Crystal & Space group & Case & Theory & Remark & Result \\
\hline
baddeleyite (ZrO2) & - & Cl–Ge defect pair (Cl_O–Ge_Zr), charge 0, spin 1/2, on the O site with 3 Zr at a mean 2.09 Å, about C1 symmetry, nucleus: O with 1 Ge at 1.99 Å and 2 Zr at 2.09 Å, 1.99 Å from the atom with the most spin & DD-PBE0 on HSE06 geometries & this charge is never the stable one & isotropic ¹⁷O hyperfine coupling a -20.6 MHz; axial ¹⁷O hyperfine coupling b (A∥ = a + 2b) -8.23 MHz; quadrupole coupling eQVzz/h of ¹⁷O -2.75 MHz; net spin on the atom (in its Voronoi cell) 0.053 electrons \\
argutite (GeO2) & - & Au incorporated on the Ge sublattice (Au_Ge), q = 0, S = 1/2, ~C_2h & PBEsol on HSE06 geometries & - & net spin on all the Au atoms 0.41 electrons; net spin on all the Ge atoms 0.02 electrons; net spin on all the O atoms 0.57 electrons \\
alpha-cristobalite SiO2 (101) surface carrying 4.9 × 10¹⁴ single silanols/cm² & - & band of the O-H stretch of OH bonded to Si (the higher in wavenumber of 2 such; one mode per cell) at the reacting site after the step O-HfCl3* + Me2NNH2 → O-HfCl2(NHNMe2)* + HCl (earlier: HfCl4 binds at O-H and loses Cl as HCl), A_cell = 1.6 nm² & rev-vdW-DF2 & such values missed their lab check in r2SCAN+rVV10; the product may have lower forms & harmonic wavenumber 3720 cm-1 \\
Al3Sc & Pm-3m & L12 structure, in shear on (001) along [100], other stresses relaxed & DFT-r2SCAN & - & stiffness of the softest long-wavelength acoustic wave (at 17.5% shear strain) 13.1 GPa; stiffness of the softest long-wavelength acoustic wave (at 21% shear strain) 12.6 GPa \\
NbSi2 & #180 & Pt incorporated on the Si sublattice (Pt_Si), chemical-potential range limited by precipitation of the pure elements or by vacancies forming spontaneously, without other compounds as competing phases & PBEsol on r2SCAN geometries & not checked against measurements & solution energy (Nb-rich, Pt from bulk Pt) -0.02 eV; solution energy (Si-rich, Pt from bulk Pt) 0.97 eV \\
4H-SiC(000-1), with one H on each top C atom & - & etch step (*Si)3CH + I(g) → (*Si)3C• + HI(g) (I• taking H), 0.98 nm² cell & HSE06-D3(BJ)//r2SCAN+rVV10 & not checked against measurements; its electronic state is in doubt; on the hexagonally stacked one of this polytype's two terraces; the gas has taken charge in one state, which semilocal DFT tends to put too low; without the halogen atom's spin-orbit coupling & adsorption energy before reaction (negative if bound) -0.54 eV \\
rutile TiO2 & P42/mnm & Tc on Ti's site, charge -2, spin 3/2, about Cs symmetry, nucleus: Ti with 6 O at 1.87 to 2.02 Å, 3.56 Å from the atom with the most spin & PBEsol on HSE06 geometries & this charge is never the stable one & net spin on the atom (in its Voronoi cell) 0.165 electrons \\
interstitial H near the interface of SiO2 on Si(111) & - & 0.8 Å into the amorphous SiO2 from interface 2, bonded to 1 O at charge +1, bonded to 1 Si at charge -1 & DFT-r2SCAN & one site in one model; a metastable level in HSE06; its rebonding leaves an atom further out short of a bond; the same calculation in HSE06 missed its lab check & transition level above valence band of Si (+1/0) 0.37 eV; transition level above valence band of Si (0/-1) 0.52 eV \\
α-Al2O3 & R-3c & interstitial Co, charge +2, spin 3/2, about Ci symmetry, nucleus: Al with 6 O at 1.82 to 1.99 Å and 1 Co at 2.25 Å, 2.25 Å from the atom with the most spin, mean of 2 alike & PBEsol on HSE06 geometries & the isotropic part lacks core polarization & isotropic ²⁷Al hyperfine coupling a -6.78 MHz; axial ²⁷Al hyperfine coupling b (A∥ = a + 2b) 1.06 MHz \\
cluster of 3 In atoms on a MoSe2 monolayer & - & minimum-energy configuration found, non-reacted with the surface & r2SCAN+rVV10 & this method missed its lab check & binding energy per atom against isolated adatoms (positive if bound) 0.32 eV; energy to detach one atom as an isolated adatom 0.65 eV; binding energy per atom against free atoms (positive if bound) 1.54 eV \\
reactant complex of the gas-phase ligand exchange PtH2(CH3)Cp + BH3 → PtH3Cp + BH2CH3 & - & spin singlet & ωB97M-V//ωB97X-D3(BJ) & not checked against measurements & enthalpy at 298 K relative to the separated reactants -34.9 kJ/mol \\
amorphous In-Ga oxide (In:Ga = 1:2) & - & Ga atom (bonded to 4 O; 2.50 Å from the defect) at interstitial H (charge -1; as a hydroxyl; nearest metals Ga at 2.4 Å, Ga at 2.5 Å, Ga at 2.7 Å, Ga at 2.8 Å and In at 3.2 Å) & LAK on r2SCAN geometries & such values missed their lab check; a learned potential made the glass; it may ionize in a larger cell; metals trap two of the electrons, and in HSE06 such forms are almost never as stable as charge +1 & quadrupole coupling C_Q of ⁷¹Ga -16.2 MHz \\
aqueous complexation reaction [TiO(C2H4O2)(H2O)4]2+ + C2H4O2 = [TiO(C2H4O2)2(H2O)3]2+ + H2O & - & ligand, in any protonation state: acetate & r2SCAN-D4/SMD//B3LYP-D4 with no outer waters & not checked against measurements, and ωB97M-V/SMD's mean absolute error on binding constants is 9.3 log units & log10 of the equilibrium constant at 25 °C -2.2 \\
wurtzite ZnO with Li on 4.17% of the cation sites and compensating vacancies on 2.08% of the O sites & - & stress-free, one quasi-random Zn46Li2O47 cell, single domain & DFT-r2SCAN & the same calculation in r2SCAN+rVV10 missed its lab check & piezoelectric constant d33 12.4 pm/V; piezoelectric constant d31 -6.1 pm/V; piezoelectric constant d15 -13.4 pm/V; piezoelectric constant d33,f of a clamped film (along c) 6.12 pm/V \\
ordered Hf0.5Zr0.5O2 & #7 & Mg–Ta defect pair (Mg_Hf–Ta_Hf), polar orthorhombic phase, Hf and Zr in alternate (001) planes, charge -2, spin 1/2, about C1 symmetry, nucleus: Hf with 7 O at 2.04 to 2.27 Å, 3.8 Å from the atom with the most spin & DD-PBE0 on HSE06 geometries & hardly checked against measurements for such a metal; the isotropic part lacks core polarization & isotropic ¹⁷⁷Hf hyperfine coupling a 2.10 MHz; axial ¹⁷⁷Hf hyperfine coupling b (A∥ = a + 2b) 0.36 MHz \\
AlSb & #216 & stretched along [110], otherwise unconstrained & DFT-r2SCAN & this method missed its lab check & ideal tensile strength (first peak of the true stress) 10.8 GPa; ratio of the ideal strength to the Young's modulus 0.126 \\
BP & F-43m & cleavage on the (111) plane & DFT-r2SCAN & this method missed its lab check; may depend on the slab's thickness; leaves out plastic flow and lattice trapping & Griffith mode-I fracture toughness 1.38 MPa m^0.5 \\
clean Ge(001)-2×1 & - & reaction P (second layer) + Ge (top layer) → P (top layer) + Ge (second layer) (direct exchange between the top two layers; the two bonded atoms swap places directly, with no adatom or vacancy to help), 2.56 nm² cell & RPBE//r2SCAN+rVV10 & not checked against measurements; its electronic state is in doubt; the reference surface relaxed to a lower form & activation barrier (largest rise from a minimum to a saddle) 1.35 eV; reverse barrier (largest rise from a minimum to a saddle) 1.39 eV \\
CoSi & #198 & unsupported 0.76-nm-thick nanosheet with (111) faces, made, H-covered top face (3 atoms per nm², ordered), Co termination cut 0.71 Å above the next Si layer, opposite face unlike it, 12 atomic planes & DFT-r2SCAN & this method missed its lab check on elements' work functions; magnetic here, unlike the bulk, perhaps spuriously & work function (mean of the top and bottom faces) 4.83 eV \\
individual Pt atom on the (110) surface of Al & - & - & r2SCAN+rVV10 & the adatom is metastable, as it's lower once it enters or rearranges the surface & energy change on exchange with a surface atom -0.333 eV \\
Ni(CO)4* ⟶ Ni(CO)3* + CO* on Al/Ni-terminated NiAl(110) with a CH3CH(CH2)CH3 areal density of 2.1 per nm² & - & lateral cell area: 0.94 nm² & RPBE//rev-vdW-DF2 & no saddle, as the path falls straight to the products; the top lies below the separated reactants or products & energy of the proposed path's top relative to the gas-phase reactant 0.36 eV \\
Σ9 (221)[1-10] symmetric tilt grain boundary in fcc Ir & - & loaded normal to the GB at 0 K, lateral dimensions fixed, 76-site bicrystal, minimum width 5.4 Å, GB spacing 13 Å, 450 eV cutoff, strain relative to the clean bicrystal length, tension positive & DFT-PBEsol & not fully relaxed & normal stress (at 10.5% strain) 24.0 GPa; normal stress (at 12% strain) 23.8 GPa \\
bare β-Si3N4 (10-10) surface & - & O atom (bonded to H and C, and to Si of the surface) of intact adsorbed EtOH, surface coverage 0.76 nm⁻² & PBEsol ΔSCF on r2SCAN+rVV10 geometries & its lab check passed, but had no case like this; a bond of the surface opens & core-level O 1s binding energy (from the vacuum level of the adsorbate-free surface, calibrated to one measured line) 541.70 eV \\
zinc-blende GaAs & F-43m & Ga on As's site next to Ga on As's site, charge +1, spin 1/2, about Cs symmetry, nucleus: Ga with 4 Ga at 2.56 to 2.91 Å, part of the defect and with the most spin & PBEsol on HSE06 geometries & the ground state is unsure & net spin on the atom (in its Voronoi cell) 0.186 electrons \\
reaction Al(CH3)* → Al* + CH3* on Al/Rh-terminated RhAl(110) precovered with 15.8 Al per nm² & - & lateral cell area: 1.01 nm² & rev-vdW-DF2 & this method puts whole depositions too far uphill; the surface itself rearranges & reaction energy (each species adsorbed separately) 0.30 eV \\
In-site Hf near the a-HfO2/a-In3GaZn2O8 interface & - & 0.8 Å from interface 2 in a-In3GaZn2O8, coordinated by 6 O & DFT-r2SCAN & one site in one model; shallow levels aren't counted & stable charge across the gap of amorphous In3GaZn2O8 1 e \\
a free-standing (111) film of 6 cation layers cut from polar orthorhombic (Pca21) ZrO2 & - & polar axis c, with 1 × (OH⁻ added on the positive face and H⁺ added on the negative face), doped with 1 Ge for Zr per 46 Å² cell, dopants in the outermost cation layer at the polarization's positive face & LDA on r2SCAN+rVV10 geometries & not checked against measurements & solution energy (taking up rutile GeO2 and giving off monoclinic ZrO2) 0.431 eV per Ge \\
Pca2₁ ZrO2 with 12.5% Ti on the cation sites & - & (111) film with ε_xx = ε_yy = 0% in the film plane, one Zr28Ti4O64 SQS supercell, all polar units switched together via the tetragonal phase & HSE06 on r2SCAN+rVV10 geometries & not checked against measurements & switching barrier 32.7 meV per formula unit \\
wurtzite AlN & P63mc & Sc on Al's site next to Y on Al's site, in its lowest form at each charge & DFT-r2SCAN & not checked against measurements & relaxation volume (charge -1, Fermi level at the valence band top) 22.2 Å³; relaxation volume (charge -1, Fermi level at the conduction band bottom) 15.5 Å³; slope of the formation energy with tensile biaxial strain in the (001) plane (charge -1, Fermi level at the valence band top) -573 meV/%; slope of the formation energy with tensile strain under uniaxial stress along [100] (charge -1, Fermi level at the valence band top, minimum over orientations) -221 meV/%; slope of the formation energy with tensile strain under uniaxial stress along [100] (charge -1, Fermi level at the valence band top, maximum over orientations) -190 meV/% \\
aqueous reaction of water with the SiGe model cluster SiH2(GeH3)-GeH3 that breaks the Si–Ge bond & - & microsolvated by 4 additional waters, in pure water, direct adduct-free channel & PBE0-D3(BJ)/SMD//B3LYP-D4 & this method missed its lab check; ωB97M-V's barriers for Ge and SiGe are far above those from measured etch rates & Gibbs energy barrier at 25 °C (largest rise from the reactants or any minimum reached first) 123.9 kJ/mol; log10 of the Eyring rate per bond in s⁻¹ (25 °C, in pure water) -8.9 \\
film of HfO2 on nitrided-SiO2/Si(001) & - & added F atom (bonded to 1 Si at 1.60 Å; 0.9 Å into the amorphous SiO2 from the Si/SiO2 interface at the channel's lower face) at a Si dangling bond (backed by two Si and one O) with added F (charge 0; 0.2 Å into the amorphous SiO2 from the Si/SiO2 interface at the channel's lower face) in a stack & PBEsol ΔSCF on HSE06 geometries & atoms' shifts narrowly missed their lab check; one small model of the interface & core-level F 1s binding energy (from the valence band maximum of Si, calibrated to one measured line) 685.76 eV \\
amorphous InGaZnO4 with 6.9 OH per nm² & - & surface Zn atom (bonded to 4 O; 2.6 Å below the adsorbate-free surface's top heavy atom) beside the adsorbed product of the step O-Si(OEt)3* + H2O → O-Si(OH)(OEt)2* + EtOH (earlier: Si(OEt)4 binds at O-H and loses OEt as EtOH), coverage 0.86 per nm² & PBEsol ΔSCF on r2SCAN+rVV10 geometries & its lab check passed, but had no case like this; one small patch, and a learned potential made the glass; the surface is metastable, as it has a lower form; its calibration, in a metal, may not carry over; the product may have lower forms & core-level Zn 2p3/2 binding energy (from the vacuum level of the adsorbate-free surface, calibrated to one measured line) 1025.84 eV \\